DFT results

Within B3LYP-D4/C-PCM, the second intermediate in the aqueous cleavage of the Si-Si bond of Si(SiH3)(OH)2-SiH3 (a cluster model of silicon) by OH⁻ (3 further explicit waters, etchant at 1 mol/L, associative path; at this point: with the bond broken and a new group on the center) is found to have an interatomic distance r(Si-Si) for the bond to the departing group of 4.084 angstrom.